Calculated properties

ωB97M-V/SMD//B3LYP-D4 predicts that the second transition state in the aqueous cleavage of the In-As bond of In(OH)2(H2O)-AsH2 (a cluster model of InAs) by water (2 further explicit waters, in pure water, hydrolysis; at this point: In-As breaks) has a In-As Wiberg bond order (bond to the leaving group) of 0.16, an intrinsic atomic orbital charge on the central In of 1.53 e and an intrinsic atomic orbital charge on the leaving As of 0.17 e.